Calculated properties

compound	space group	case	theory	remark	result
gas-phase dissociative electron attachment e⁻ + GeEtCl3 → GeCl3⁻ + C2H5	-	-	B2GP-PLYP-D3(BJ)//ωB97X-D3(BJ)	not checked against measurements	thermochemical threshold energy at 0 K -0.55 eV
amorphous HfO2 film surface with an areal OH density of 6.7/nm²	-	reaction butanal → butanal* (bound by its C and its O), lateral cell area: 1.19 nm²	optB88-vdW//r2SCAN+rVV10	r2SCAN+rVV10 missed its lab check on barriers; one patch of a glass that a learned potential made	activation barrier (from the adsorbed state) 0.43 eV; transition-state energy (relative to the separated reactants) -0.81 eV
aqueous-phase scission of the silicon–tin bond in SiH2(OH)-SnH3 (a molecular model for SiGeSn) by the OH⁻ ion	-	explicit solvation by 3 further H2O, 1 mol dm⁻³ etchant, by an associative mechanism	r2SCAN-D4/SMD//B3LYP-D4	this method missed its lab check	Gibbs energy of the reactant complex relative to the separated reactants (25 °C) -20.6 kJ/mol; Gibbs energy of the first transition state relative to the separated reactants (Si-O forms and H transfer, 25 °C) 34.9 kJ/mol; Gibbs energy of the first intermediate relative to the separated reactants (adduct, 25 °C) 11.0 kJ/mol; Gibbs energy of the second transition state relative to the separated reactants (Si-Sn breaks, 25 °C) 17.4 kJ/mol; Gibbs energy of the second intermediate relative to the separated reactants (with the bond broken and a new group on the center, 25 °C) -73.6 kJ/mol; Gibbs energy of the third transition state relative to the separated reactants (H transfer, 25 °C) -40.1 kJ/mol
gas-phase fragmentation [CH3Br]⁻ (weakly associated fragments) → [CH2Br]⁻ + H	-	-	ωB97M-V//ωB97X-D3(BJ)	not checked against measurements	dissociation energy at 0 K 3.82 eV
Ga-substitutional Sn in freestanding ML GaS	-	-	rev-vdW-DF2	a lower bound, as the guest's own compounds aren't counted; not checked against measurements	formation energy when neutral (Ga-rich, with Sn from α-Sn) 1.82 eV; formation energy when neutral (S-rich, with Sn from α-Sn) 0.54 eV
pseudomorphic Zn on W(110)	-	3 monolayers	r2SCAN+rVV10	-	work function 4.56 eV; shortest distance from the first layer to substrate W 2.69 Å; Bader charge per atom of the first layer -0.05 e; magnitude of the top layer's Hirshfeld spin moment per atom 0.00 μB
cubic lanthanum rhodium silicide (LaRhSi)	P213, No. 198	r2SCAN-optimized geometry	r2SCAN + spin-orbit coupling + Boltzmann transport with a constant mean free path	not checked against measurements	transverse orbital magnetoresistance Δρ/ρ (averaged over three axes, with field times mean free path at 100 T nm) 1.2 %; transverse orbital magnetoresistance Δρ/ρ (averaged over three axes, with field times mean free path at 1000 T nm) 46 %; longitudinal orbital magnetoresistance Δρ/ρ (averaged over three axes, with field times mean free path at 100 T nm) 0.28 %; longitudinal orbital magnetoresistance Δρ/ρ (averaged over three axes, with field times mean free path at 1000 T nm) 6.3 %
the aqueous cleavage of the Si-N bond of Si(NH2)3-N(CH3)2 (a cluster model of SiCN) by HF2⁻	-	3 further explicit waters, etchant at 1 mol/L, associative path	PBE0-D3(BJ)/SMD//B3LYP-D4	this method missed its lab check; ωB97M-V's Si-N barriers are far below those from measured etch rates	Gibbs energy barrier at 25 °C (largest rise from the reactants or any minimum reached first) 31.0 kJ/mol; log10 of the Eyring rate per bond in s⁻¹ (25 °C, 1 mol/L of etchant) 7.4
silicon dangling bond (three carbon neighbors) with added fluorine near the interface between SiO2 and the polar faces of 4H-SiC (model 2)	-	0.8 Å inside 4H-SiC from interface 1, SiO2/4H-SiC on the (0001) Si face	HISS	one site in one model; shallow levels aren't counted; a lower structure may be missing	stable charge across the gap of 4H-SiC 0.00 e
hexagonal PtPb intermetallic	P63/mmc, No. 194	Fuchs–Sondheimer p = 0, no grain-boundary scattering, averaged over orientations	r2SCAN + spin-orbit coupling + a Boltzmann size-effect model	not checked against measurements; its bulk resistivity comes from a calculation that missed its lab check	square-wire resistivity at 295 K (5 nm wide) 49.1 μΩ cm; square-wire resistivity at 295 K (10 nm wide) 35.8 μΩ cm; square-wire resistivity at 295 K (20 nm wide) 29.3 μΩ cm; square-wire resistivity at 295 K (50 nm wide) 25.7 μΩ cm
wurtzite GaN	P63mc	vacancy of N, charge +2, spin 1/2, about C3v symmetry, nucleus: Ga with 4 N at 1.93 to 1.98 Å, 3.05 Å from the atom with the most spin, mean of 6 alike	DD-PBE0 on HSE06 geometries	this charge is never the stable one; rough, as it's sensitive to the k-mesh; the isotropic part lacks core polarization	isotropic ⁶⁹Ga hyperfine coupling a 21.7 MHz; axial ⁶⁹Ga hyperfine coupling b (A∥ = a + 2b) 1.44 MHz
monoclinic ZrO2	P21/c	C on O's site next to a vacancy of O, charge -1, spin 1/2, on the O site with 4 Zr at a mean 2.21 Å and the O site with 3 Zr at a mean 2.09 Å, about C1 symmetry, nucleus: Zr with 7 O at 2.06 to 2.28 Å, 3.39 Å from the atom with the most spin	r2SCAN on HSE06 geometries	-	net spin on the atom (in its Voronoi cell) 0.007 electrons
quartz (silicon dioxide)	P3221, No. 154	F-N pair (F_i–N_O), charge +1, spin 1/2, about C1 symmetry, nucleus: F with 1 N at 1.33 Å, part of the defect, 1.33 Å from the atom with the most spin	PBEsol on HSE06 geometries	in a test radical the isotropic part was over 25% off the all-electron value	isotropic ¹⁹F hyperfine coupling a 72.7 MHz; axial ¹⁹F hyperfine coupling b (A∥ = a + 2b) 352 MHz
an isolated pair of neutral S and Cr atoms	-	lowest electronic state found, spin-unrestricted	scalar-relativistic r2SCAN	-	expectation value of S² (0.5 Å apart) 2.01; expectation value of S² (0.6 Å apart) 2.01; expectation value of S² (0.7 Å apart) 2.01; expectation value of S² (0.8 Å apart) 6.00; expectation value of S² (0.9 Å apart) 6.00; expectation value of S² (1 Å apart) 2.01
F occupying the oxygen site in amorphous 5:1:6 In-Ga-Zn oxide	-	O site with Ga–O = 1.87 Å and Zn–O = 2.02, 2.10, 2.14 Å before defect formation, E_F = E_CBM, chemical potentials from ½F2 and ½O2	HISS	a learned potential made the glass; not checked against measurements; one site in one model; may include the glass's own relaxation	formation energy (charge +1) -1.13 eV; formation energy (charge -1) 0.01 eV
pristine RuAl (110) facet	-	surface Ru atom (bonded to H, 6 Al and 4 Ru, and to C of the adsorbate; 0.1 Å above the adsorbate-free surface's top heavy atom; one of 2 alike) beside reacted GaMe3 (split into CH3Ga (on Ru), CH3 (on Ru) and CH3 (on Al and Ru)), adsorbed at a surface density of 1.00 × 10¹⁴ per cm²	RPBE ΔSCF on r2SCAN+rVV10 geometries	its lab check passed, but had no case like this; other products may be lower	core-level Ru 3d5/2 binding-energy shift (relative to the substrate's own line) 0.09 eV
amorphous mixed oxide of indium, gallium and zinc in the atomic proportions 3:1:1	-	Zn atom (bonded to 4 O; 3.90 Å from the defect) at interstitial H (charge -1; as H on metal; nearest metals Ga at 1.7 Å, In at 1.8 Å, Zn at 2.7 Å, In at 3.2 Å and In at 3.3 Å)	HSE06 on r2SCAN geometries	such values missed their lab check; a learned potential made the glass; usually not the lowest form at this charge	quadrupole coupling C_Q of ⁶⁷Zn 26.1 MHz
a-InGaZnO4 model prepared by cooling at 270 K/ps	-	Ga atom (bonded to 4 O and 1 H; to 4 O without the defect; 1.81 Å from the defect) at interstitial H (charge -1; as H on metal; nearest metals Ga at 1.7 Å, Ga at 1.8 Å, Ga at 2.5 Å, In at 2.8 Å and Ga at 3.2 Å)	r2SCAN	not checked against measurements; a learned potential made the glass; usually not the lowest form at this charge; includes a lasting rearrangement of the glass; without the cell's charged background, about 0.2 eV higher per unit of positive charge; with the core hole its sign may differ	initial-state Ga 1s binding-energy shift (relative to its element's mean in the defect-free film) -0.12 eV; initial-state Ga 1s binding-energy shift (relative to the same atom without the defect) -0.03 eV
the 180° domain wall on (10-10) in wurtzite Al0.546Sc0.454N	-	the zigzag inversion boundary IDB*, one random arrangement of 216 sites	r2SCAN+rVV10	not checked against measurements	wall energy 181 mJ/m²; mean barrier for the wall to move one step, held flat 201 mJ/m²
CoCl2 (bulk)	R-3m	etch reaction CoCl2(s) + 2 H(Me2amd)(g) → Co(Me2amd)2(g) + 2 HCl(g) (Me2amd = N,N'-dimethylacetamidinate)	r2SCAN+rVV10	another spin state is close in energy	overall reaction energy per atom removed 2.92 eV
gas-phase dissociation SnMe2(OMe)⁻ → SnMe(OMe)⁻ + CH3	-	-	ωB97M-V//ωB97X-D3(BJ)	not checked against measurements	dissociation energy at 0 K 2.54 eV
wurtzite GaN with Lu on 16.7% of the cation sites	-	(0001) film at -3% biaxial strain, one quasi-random Ga40Lu8N48 cell, uniform polarization reversal through the layered hexagonal structure	LDA	not checked against measurements	switching barrier 578.8 meV per formula unit; energy of the reversed state relative to the start, with the dopants left in place 2.4 meV per formula unit; spontaneous polarization (half the charge switched along c) 139.6 μC/cm²
step in which adsorbed CH2CCCCH and adsorbed O react to give adsorbed CHCCCCH and adsorbed OH on Mo(110)	-	-	RPBE//rev-vdW-DF2	-	activation barrier from the separately adsorbed reactants 1.64 eV
one Sn atom on free-standing monolayer 1H-MoS2 with O in place of both S atoms of one column	-	-	HSE06+rVV10 on r2SCAN+rVV10 geometries	not checked against measurements; assumes that the spin changes freely	barrier to pass through the sheet from where it lands 4.75 eV
atomic Cl adsorbed on AlN(0001), with three F for every four top Al atoms	-	adsorbate surface density 1.00 × 10¹⁸ m⁻²	r2SCAN+rVV10	the slab has an unscreened polarization field; a bond of the surface opens	shortest bond from adsorbate Cl to surface Al 2.47 Å
α-aluminium oxide	R-3c, No. 167	In-for-Al substitution (In_Al), defect charge -2, In in a relaxed off-site position, scattering by free carriers excluded, 1e20 defects per cm³, mean over crystal directions	PBEsol (partly with r2SCAN force constants) + T-matrix and Boltzmann transport	the same calculation in r2SCAN missed its lab check on dopants that give free carriers; may not be converged in the phonon mesh	lattice thermal conductivity at 300 K (with only the defect's mass change) 28.3 W/(m K)
amorphous Ga-Zn oxide (Ga:Zn = 1:5)	-	Ga atom (neighbours O at 1.80, 1.83, 1.84 and 1.89 Å; nearest metal Zn at 2.69 Å; 7.51 Å from the defect) at an O vacancy holding one H (charge 0; as H on metal; the missing O was bonded to 1 Ga and 3 Zn; nearest metals Ga at 1.7 Å, Zn at 2.2 Å, Zn at 2.3 Å, Zn at 2.7 Å and Zn at 3.3 Å)	HSE06 on r2SCAN geometries	not checked against measurements; a learned potential made the glass; it may ionize in a larger cell; this method's Ga and In couplings were 30 to 70% too small in two measured radicals; the isotropic part lacks core polarization; this form is never the stable one in HSE06	isotropic ⁶⁹Ga hyperfine coupling 45.3 MHz; principal ⁶⁹Ga hyperfine value (smallest in size) 43.3 MHz; principal ⁶⁹Ga hyperfine value (middle in size) 43.4 MHz; principal ⁶⁹Ga hyperfine value (largest in size) 49.3 MHz
gaseous phosphorus pentafluoride (PF5)	-	F atom (bonded to P; F-P 1.54 Å; one of 3 alike), isolated molecule	r2SCAN ΔSCF on r2SCAN+rVV10 geometries	-	core-level F 1s binding energy (from the vacuum level, calibrated to one measured line) 695.28 eV; core-level F 1s binding-energy shift (relative to F bonded to H in gaseous HF) 0.97 eV; initial-state part of the F 1s shift (relative to F bonded to H in gaseous HF) 2.09 eV; final-state (screening) part of the F 1s shift (relative to F bonded to H in gaseous HF) -1.12 eV
isolated neutral Ar–Ge diatomic system	-	lowest-energy electronic solution found	scalar-relativistic r2SCAN	-	highest occupied orbital energy (0.2 Å apart) -3.91 eV; highest occupied orbital energy (0.25 Å apart) -4.09 eV; highest occupied orbital energy (0.3 Å apart) -3.90 eV; highest occupied orbital energy (0.35 Å apart) -5.49 eV; highest occupied orbital energy (0.4 Å apart) -4.59 eV; highest occupied orbital energy (0.45 Å apart) -3.11 eV
Ca-doped wurtzite Zn0.67Mg0.33O with Ca on 4.17% of cation sites	-	zero stress, one Zn30Mg16Ca2O48 special quasirandom structure (SQS)	r2SCAN+rVV10	-	mean Born effective charge of Zn (perpendicular to c) 2.01 e; mean Born effective charge of Zn (along c) 2.05 e; mean Born effective charge of Mg (perpendicular to c) 1.88 e; mean Born effective charge of Mg (along c) 1.96 e; mean Born effective charge of Ca (perpendicular to c) 2.22 e; mean Born effective charge of Ca (along c) 2.30 e
gaseous BeCl	-	name: beryllium monochloride	ωB97M-V//ωB97X-D3(BJ)	-	change in the cation's energy on relaxing from the neutral's geometry -0.10 eV; change in the anion's energy on relaxing from the neutral's geometry -0.08 eV
Σ3 (111)[1-10] symmetric tilt grain boundary in CsCl-type IrAl	-	-	PBEsol	not checked against measurements	grain boundary energy 1.472 J/m²